| Crystal | Space group | System | Theory | Remark | Result |
|---|---|---|---|---|---|
| AuYOS | Cmme, no. 67 | -1% biaxial strain in the (001) plane | B3LYP | - | calculated smallest direct gap 1.632 eV |
| Au<sub>3</sub>CoKC<sub>6</sub>N<sub>6</sub> | P312, no. 149 | - | vdW-DF2 | doubtful: the run may have ended in a false, metastable or unconverged electronic or spin state | density of states within about 0.4 eV of the Fermi level 0.165 states/eV per atom; spin polarisation near the Fermi level 99.67 %; largest spin moment on one atom 0.902 μB |
| YFeC2 | Amm2 | - | PBEsol | - | formation energy -0.36 eV per atom |
| Zn<sub>2</sub>Hg<sub>4</sub>S<sub>3</sub>Te<sub>3</sub> | P3m1, no. 156 | at 1.5 GPa | r2SCAN | - | volume 27.6 Å³ per atom |
| NiCo6In | P4/mmm | on the lattice of NiCo6Al | HSE06 | - | calculated band gap 0.00 eV |
| FeCo6Ga3 | P21/m | +3% uniaxial strain along [100] | MACE-MPA-0 (machine-learned potential) | - | volume 11.9 Å³ per atom |
| CsGeSb | P63mc | on the lattice of CsSnSb | r2SCAN | - | shear modulus (Hill average) 11.47 GPa; Young's modulus (Hill average) 27.05 GPa; elastic constant C11 29.00 GPa; elastic constant C12 6.04 GPa; elastic constant C13 6.23 GPa; elastic constant C33 31.51 GPa |
| SnC<sub>2</sub>O<sub>4</sub> | C2/c, no. 15 | - | HSE06+BSE | - | binding energy of the lowest direct exciton 1.578 eV; energy of the lowest bright exciton 2.873 eV |
| Cd<sub>6</sub>PbZn<sub>3</sub>S<sub>2</sub>Te<sub>8</sub> | P1, no. 1 | - | PBEsol | - | formation energy -0.38 eV per atom |
| Y3Co7Cu2 | R-3m | on the lattice of Y3Co7Pt2 | r2SCAN | - | mean distance to the nearest neighbour 2.616 Å; mean distance from the Cu site to its 12 nearest neighbours 2.725 Å |
| Sr5CaHg4 | P4/mmm | - | PET-OMat-S (machine-learned potential) | - | shear modulus (Hill average) 14.11 GPa; Young's modulus (Hill average) 34.87 GPa; elastic constant C11 45.02 GPa; elastic constant C12 12.51 GPa; elastic constant C13 12.82 GPa; elastic constant C33 33.54 GPa |
| GaHg<sub>2</sub>AgS<sub>2</sub>Se<sub>2</sub> | Cm, no. 8 | - | HSEsol | - | calculated smallest direct gap 0.572 eV |
| Ni<sub>4</sub>HfScSi<sub>2</sub> | Amm2, no. 38 | - | PBEsol | without LO-TO splitting | highest zone-center phonon frequency 433 cm⁻¹ |
| CaB2F8 | P-3m1 | +1.6% biaxial strain in the (0001) plane, other dimensions held | r2SCAN+rVV10 | - | calculated band gap 8.43 eV |
| Hf4MoIr3 | I4/mmm | - | HSE06 | - | volume 17.4 Å³ per atom |
| Al<sub>5</sub>PdY | P4/mmm, no. 123 | - | HSE06 | - | volume 18.2 Å³ per atom |